Simulation summary

DD-r2SCAN predicts that the H-H pair (H(i)–H(i)) in monoclinic hafnia (P21/c) (net spin moment: 1 μB for charge +1, 0 μB for charge 0, metastable defect configuration for charge +1) (remark: one charge is never the lowest (negative U); one vibration describes it poorly; from an extrapolated curve; such values missed their lab check) has a mean number of phonons emitted (Huang–Rhys factor) on relaxing in charge state +1 from the charge 0 geometry of 24.